First-principles data

We ran DD-RSH-CAM on a germanium atom occupying an arsenic lattice site in ordered In0.75Al0.25As in P-43m, #215 (chemically ordered alloy) and found that its distance from the Ge atom to its nearest neighbour, Al (charge 0) is 2.47 Å and its displacement of the Ge atom from the lattice site (charge 0) is 0.11 Å.